Computed values

Crystal; Space group; Theory; Calculated band gap [eV]
MgZn3Si2O8; Cm, No. 8; r2SCAN+D4; 3.5
Ta2CuRuNi2Ga2; C222; r2SCAN meta-GGA; 0.0
WIn2BiO8; Cmmm, No. 65; TPSS; 0.0
PdNiTe4; P2/m, No. 10; HSE06+D3(BJ); 0.0